{"compound": "Al3P2As", "space_group": "No. 156", "system": "(11-20) face, 5.9 Å film", "method": "DFT-PBEsol", "ionization potential (IP) [eV]": 5.50}
{"compound": "MgTa2O6", "space_group": "P42/mnm", "system": "(001) surface, 13.8 Å film", "method": "DFT (LDA)", "ionization potential (IP) [eV]": 7.75}
{"compound": "Ga3PAsSb", "space_group": "No. 156", "system": "(11-20) face, 8.1 Å film", "method": "DFT-PBE", "ionization potential (IP) [eV]": 4.85}
{"compound": "α-quartz SiO2", "space_group": "P3121", "system": "(0001) surface, 7.4 Å film", "measured": "SiO2 (amorphous): ionisation energy 9.4 eV", "method": "optB88-vdW", "ionization potential (IP) [eV]": 8.68}
{"compound": "ScAlO3", "space_group": "C2/m", "system": "(100) surface, 10.6 Å film", "method": "DFT-PBEsol", "ionization potential (IP) [eV]": 7.37}
{"compound": "4H-carborundum", "system": "(10-10) face, 5.3 Å film, hydrogen-capped", "method": "HSE06@PBE", "ionization potential (IP) [eV]": 5.73}
{"compound": "ordered In0.4Ga0.2Al0.4P", "space_group": "No. 8", "system": "(010) face, 4.0 Å film", "method": "DFT-PBEsol", "ionization potential (IP) [eV]": 5.64}
{"compound": "YSc2InN4", "space_group": "No. 119", "system": "(100) face, 11.6 Å film", "method": "RPBE", "ionization potential (IP) [eV]": 3.29}
{"compound": "hexagonal gallium monotelluride", "space_group": "No. 194", "system": "atomically thin sheet, 1 layer", "measured": "GaTe (C2/m): ionisation energy 4.95 eV", "method": "PBEsol+D3", "ionization potential (IP) [eV]": 5.35}
{"compound": "ordered Ga0.5Al0.5As", "space_group": "No. 156", "system": "(11-20) face, 6.0 Å film", "method": "DFT-PBE", "ionization potential (IP) [eV]": 5.40}
{"compound": "wurtzite tin monocarbide", "space_group": "No. 186", "system": "(11-20) face, 10.7 Å film, hydrogen-capped", "method": "PBE+D3(BJ)", "ionization potential (IP) [eV]": 4.48}
{"compound": "PbSnO2", "space_group": "No. 99", "system": "atomically thin sheet, 2 layers", "method": "DFT-r2SCAN", "remark": "doubtful", "ionization potential (IP) [eV]": 5.76}
{"compound": "Pb4SnSe5", "space_group": "No. 166", "system": "(010) face, 4.3 Å film", "method": "DFT (LDA)", "ionization potential (IP) [eV]": 4.86}
{"compound": "CsCl (caesium chloride)", "system": "(001)-oriented film, about 11 Å thick, with Tl for the outermost Cs", "method": "rSCAN", "ionization potential (IP) [eV]": 6.56}
{"compound": "GePbCSn", "space_group": "No. 160", "system": "(11-20) face, 8.1 Å film", "method": "DFT-PBEsol", "ionization potential (IP) [eV]": 4.26}
{"compound": "InI (indium monoiodide)", "space_group": "No. 63", "system": "(010) face, 12.4 Å film", "method": "DFT (LDA)", "ionization potential (IP) [eV]": 4.71}
{"compound": "monoclinic hafnium(IV) oxide", "system": "(001) face, 10.5 Å film", "method": "DFT-HSE06", "remark": "doubtful: a label or description may not fit the structure that was computed", "ionization potential (IP) [eV]": 8.29}
{"compound": "In2GaP2As", "space_group": "No. 44", "system": "(010) face, 12.2 Å film", "method": "DFT (LDA)", "ionization potential (IP) [eV]": 5.13}
{"compound": "LiBiCl2Br2", "space_group": "Cmmm", "system": "sheet, 3 layers", "method": "PBE0@PBE", "ionization potential (IP) [eV]": 7.73}
{"compound": "KNaTe", "space_group": "No. 62", "system": "(001) face, 4.7 Å film", "method": "PBE0@PBE", "ionization potential (IP) [eV]": 4.10}
{"compound": "CaZrBi2", "space_group": "No. 166", "system": "(11-20) face, 8.6 Å film", "method": "DFT-PBE", "ionization potential (IP) [eV]": 3.85}
{"compound": "Tl2CdGeTe4", "space_group": "No. 121", "system": "(100) face, 8.3 Å film", "method": "PW91", "ionization potential (IP) [eV]": 5.24}
{"compound": "NaCl-type potassium hydride", "system": "(110) face, 11.9 Å film", "method": "DFT-PBEsol", "ionization potential (IP) [eV]": 3.41}
{"compound": "AgGaO2 (silver gallate)", "space_group": "No. 156", "system": "(11-20) face, 4.7 Å film", "method": "DFT-PBE", "ionization potential (IP) [eV]": 6.14}